Calculated properties

HSE06 on r2SCAN geometries run on an extra Sn atom in hydrogenated amorphous silicon carbide (SiC:H) with 42% H, Fermi level at mid-gap (remark: not checked against measurements; the glass is a bond-switching model; no lower charge was tried) finished: charge state with the lowest formation energy = 0.00 e